DFT results

With WC, we obtain for Li4SrN2 (I41/amd, tetragonal) an electron effective mass of 0.25 m_0.

With PET-OMat-S (machine-learned potential), we obtain for Si_Ga (site 2 of 2) in ScGa2AlO6 (R3, rhombohedral) (1 in 8) an energy of substitution of -0.9 eV.

With r²SCAN, we obtain for F_i^{0} in LiLa4CuO8 (Cmmm, orthorhombic) (28-atom cell, from the pure elements) (remark: doubtful: it includes the strain energy of another functional's geometry) a formation energy E_f of -0.9 eV.

With revPBE+D3(BJ), we obtain for O_i^{0} in cuprite Cu2O (24-atom cell) (remark: doubtful: the moment doesn't fit the electron count, so bands are partly filled on this k-mesh) a total spin magnetic moment of the cell of 1.893 Bohr magnetons and a highest spin magnetic moment among all atomic sites of 0.422 Bohr magnetons.

With r2SCAN+D3(BJ)-ATM, we obtain for HfPtSi (Pnma, orthorhombic) (remark: doubtful: it includes the strain energy of another functional's geometry) a ΔHf of -1.2 eV per atom.

With RPBE, we obtain for YSc2InN4 (I-4m2, tetragonal) an electron effective mass of 0.30 m_0.

With LDA, we obtain for MgCd4ZnSe6 (Pm, monoclinic) a computed Eg of 0.8 eV.

With SCAN, we obtain for HgCdSeTe (R3m, rhombohedral) (remark: doubtful: it includes the strain energy of another functional's geometry) a ΔHf of -0.4 eV per atom.

With GGA-PBE, we obtain for Na2LiN3C3O3 (Cm) an electron effective mass of 0.67 m_0.

With rVV10, we obtain for a sheet of Mo2S3Se (Pm) (4 layers) (remark: doubtful) a CBM depth below vacuum of 5.8 eV.

Calculations on TlIn3S4 (I-42m, tetragonal) with r²SCAN (remark: doubtful: the cell and its end members may not have kept one structure) yield an energy of mixing ΔE_mix (reference states: TlS and InS, both in space group I4/mcm) of 118.0 meV atom⁻¹.

Calculations on Zr_Ti in Ti2WSi6 (C222, orthorhombic) (1 in 8) with GGA-PBEsol yield an energy of substitution of 0.4 eV.